Compound & Case & Functional & Remark & Atomic s spin population ρ$_{s}$ in the PAW sphere [electrons] & p spin population ρ$_{p}$ inside the atom's PAW sphere [electrons] & Spin-up minus spin-down d occupation in the atom's PAW sphere [electrons] \\
\hline
amorphous InGaZnO$_{4}$ & In atom (neighbours O at 2.06, 2.08, 2.15 and 2.27 Å; nearest metal Ga at 3.08 Å; 1.99 Å from the defect) with the most spin in its sphere at an O vacancy (charge +1; the missing O was bonded to 2 In, 1 Ga and 1 Zn; nearest metals In at 2.0 Å, Zn at 2.2 Å, Ga at 2.3 Å, In at 2.8 Å and Zn at 3.2 Å) & DFT-r2SCAN & a learned potential made the glass; it may ionize in a larger cell; this form is never the stable one in HSE06 & 0.098 & 0.065 & 0.005 \\
amorphous In-Ga oxide (In:Ga = 1:1) & In atom (neighbours O at 2.04, 2.12, 2.16, 2.21 and 2.23 Å; nearest metal Ga at 2.97 Å; 4.86 Å from the defect) at an O vacancy (charge +1; the missing O was bonded to 2 In and 1 Ga; nearest metals Ga at 1.7 Å, In at 1.9 Å, In at 2.7 Å, Ga at 3.1 Å and Ga at 3.2 Å) & DFT-r2SCAN & a learned potential made the glass; this form is never the stable one in HSE06 & 0.002 & 0.002 & 0.001 \\